Calculated properties

AM05 gives InTaO₄ (Cmcm) ((001) in-plane biaxial strain of -1.6%) an electron effective mass m* of 0.60 m₀. AM05 gives MgCd₂ZnTe₄ (Pmm2) an electron effective mass m* of 0.10 m₀. PBEsol gives Na₂ScCrO₄ (P2/m) (remark: doubtful) an electron effective mass m* of 1.30 m₀. PBEsol gives K₃SbO₄ (P-43n) ((001) in-plane biaxial strain of -4.5%) an electron effective mass m* of 0.49 m₀.